{"formula": "zinc-blende GaAs", "sg": "F-43m", "case": "Si on Ga's site next to a vacancy of Ga, charge -2, Cs symmetry, local vibrational mode: the 2nd highest of 3", "xc": "DFT-r2SCAN", "²⁸Si→³⁰Si isotope shift of the harmonic frequency for the defect's Si atom [cm^-1]": -9.7}
{"formula": "ZnO", "case": "defect pair of copper substituting for zinc and silicon substituting for zinc, charge +2, C1 symmetry, local vibrational mode: the 4th highest of 4, mostly of atoms other than the defect's Si", "xc": "DFT-r2SCAN", "remark": "its lab check passed, but had no case like this", "²⁸Si→³⁰Si isotope shift of the harmonic frequency for the defect's Si atom [cm^-1]": -0.8}